{"formula": "Sc3Ru2In3", "sg": "P31m", "case": "neutral Sc vacancy (V_{Sc}), 24-site supercell, all Δμ = 0 relative to the elemental phases", "xc": "r²SCAN+SOC", "formation energy [eV]": 3.33}
{"formula": "Te2Se", "sg": "R3m", "case": "isolated sheet, layer count 4", "xc": "vdW-DF-C09", "remark": "doubtful", "work function [eV]": 5.85}
{"formula": "IrCu2", "sg": "P-3m1", "xc": "GGA-PBEsol", "density of states within about 0.4 eV of the Fermi level [states/eV per atom]": 0.668}
{"formula": "CaLa2O2", "case": "thin (101)-oriented layer, slab thickness of about 12 Å, indexed in the ordered cell, La atoms nearest the surface replaced with Pr", "xc": "SOGGA", "density of states within about 0.2 eV of the Fermi level [states/eV per atom]": 1.605, "spin polarisation near the Fermi level [%]": 49.76, "largest spin moment on one atom [μB]": 2.089}
{"formula": "BaSnNb2O8(110) surface", "sg": "C2/m", "case": "10.0 Å thin film", "xc": "r²SCAN", "surface energy [J/m2]": 0.79}
{"formula": "alpha-Ta2C", "sg": "P-3m1", "case": "Al substituting for Ta, 1 in 18", "xc": "OFR2", "density of states within about 0.4 eV of the Fermi level [states/eV per atom]": 0.300}
{"formula": "AlB2-type magnesium diboride", "case": "Ti substituting for Mg (Ti_{Mg}), sublattice concentration 1/8", "xc": "HSE06", "substitution energy [eV]": -2.43}
{"formula": "Rh4Zn2SnSi", "sg": "P4/mmm", "case": "Bi substituting for Sn (Bi_{Sn}), sublattice concentration 1/4", "xc": "LDA", "remark": "doubtful: it includes the strain energy of another functional's geometry", "substitution energy [eV]": 1.68}
{"formula": "Ta2RuCo3Ni2", "sg": "Cmmm", "xc": "SevenNet-l3i5 (machine-learned potential)", "bulk modulus [GPa]": 238}
{"formula": "Mg3MoN3", "sg": "Cmcm", "case": "C substituting for N (C_{N}) (site 2 of 2), sublattice concentration 1/12", "xc": "GGA-PBEsol", "remark": "doubtful: the cells may differ in a second way, such as a distortion that only some of them made, so their differences needn't come from the stated change", "density of states within about 0.4 eV of the Fermi level [states/eV per atom]": 0.341}
{"formula": "YbCuAl2", "sg": "C2/m", "xc": "TM", "density of states within about 0.4 eV of the Fermi level [states/eV per atom]": 0.409}
{"formula": "SrPdP", "sg": "P213", "case": "(001) surface, 6.4 Å film", "xc": "BLYP", "work function [eV]": 3.11}
{"formula": "BaAuCu", "sg": "P-6m2", "case": "Ni substituting for Au (Ni_{Au}), sublattice concentration 1/8", "xc": "HISS", "remark": "doubtful", "density of states within about 0.4 eV of the Fermi level [states/eV per atom]": 0.308}
{"formula": "Co2TeO3Cl2", "case": "isolated sheet", "xc": "HISS", "ionization potential [eV]": 8.65}
{"formula": "Zr4AgZn", "sg": "P4/mmm", "case": "neutral Zn-on-Ag antisite, 24-atom cell", "xc": "r²SCAN", "density of states within about 0.4 eV of the Fermi level [states/eV per atom]": 0.773}
{"formula": "Ti4TaW13", "sg": "Cm", "case": "middle pair", "xc": "r²SCAN", "density of states within about 0.4 eV of the Fermi level [states/eV per atom]": 0.750}
{"formula": "YRuSn3", "sg": "I4mm", "case": "(100) surface, 7.0 Å film", "xc": "GGA-PBEsol", "remark": "doubtful: the cell's symmetry or starting geometry may have kept it from a lower structure", "work function [eV]": 4.24}
{"formula": "Pd8In2Bi", "sg": "P4/mmm", "case": "neutral interstitial In (In_{i}), supercell size: 33 atoms", "xc": "r²SCAN", "largest shift of a host atom [Å]": 0.278}
{"formula": "MnFeGe", "sg": "Pmmn", "case": "Al substituting for Fe (Al_{Fe}), sublattice concentration 1/8", "xc": "r²SCAN", "density of states within about 0.4 eV of the Fermi level [states/eV per atom]": 0.520, "spin polarisation near the Fermi level [%]": -26.50, "net spin moment of the cell [μB]": 41.04, "largest spin moment on one atom [μB]": 3.408}
{"formula": "Ti4Mo3(010) surface", "sg": "Cm", "case": "6.3 Å thin film", "xc": "PET-MAD-S 1.6 (machine-learned potential)", "surface energy [J/m2]": 2.66}
{"formula": "HfZrCN", "sg": "P3m1", "case": "neutral Zr-on-Hf antisite defect (Zr_{Hf}) (site 1 of 3), supercell size: 36 atoms", "xc": "optB88-vdW", "density of states within about 0.4 eV of the Fermi level [states/eV per atom]": 0.228}
{"formula": "Nb2Co2In(101) surface", "sg": "P4/mbm", "case": "8.4 Å thin film", "xc": "MS-B86bl", "work function [eV]": 3.71}
{"formula": "yttrium niobate", "sg": "P2/c", "xc": "r²SCAN", "remark": "doubtful: it includes the strain energy of another functional's geometry", "formation energy [eV/atom]": -3.52}
{"formula": "VRuO3(010) surface", "sg": "P-1", "case": "16.9 Å thin film", "xc": "GGA-PBEsol", "remark": "doubtful", "work function [eV]": 4.42}
{"formula": "tantalum pentoxide", "sg": "Cmmm", "case": "neutral Au at an interstitial site (Au_{i}), supercell size: 28 atoms", "xc": "r²SCAN", "largest shift of a host atom [Å]": 0.506}
{"formula": "TbSeO3Cl(010) surface", "sg": "Pnma", "case": "3.5 Å thin film", "xc": "GGA-PBEsol", "largest spin moment on one atom [μB]": 5.757}
{"formula": "MgIrZn", "sg": "Imma", "case": "Au substituting for Ir, 12.5% Au", "xc": "GGA-PBEsol", "density of states within about 0.4 eV of the Fermi level [states/eV per atom]": 0.469}
{"formula": "Ca4AgPd3Zn2", "sg": "C2", "xc": "optB88-vdW", "density of states within about 0.4 eV of the Fermi level [states/eV per atom]": 0.438}
{"formula": "CuBiO3", "sg": "P21/c", "case": "(001) surface, 12.6 Å film", "xc": "HSE06", "computed smallest direct gap [eV]": 2.008}
{"formula": "TaSn2PtSe8", "sg": "Pm", "case": "neutral Se vacancy (V_{Se}) (site 2 of 8), supercell size: 36 atoms", "xc": "r²SCAN+D3(BJ)", "remark": "doubtful: the average over energy may be far from the value at the Fermi level itself, and can even change the other way", "density of states within about 0.4 eV of the Fermi level [states/eV per atom]": 0.229}
{"formula": "Sr2ZnPBi", "sg": "Cmc21", "case": "(100) surface, 8.8 Å film", "xc": "LDA", "computed band gap [eV]": 0.45}
{"formula": "Ta3Nb4Co6", "sg": "R-3m", "xc": "HSE06", "computed band gap [eV]": 0.00}